compound & space group & method & volume [Å³ per atom] \\
\hline
Zr2Te & P63/mmc & DFT (LDA) & 23 \\
indium gallium aluminum nitride (In2Ga2Al3N7) & R3m & DFT (r2SCAN) & 12 \\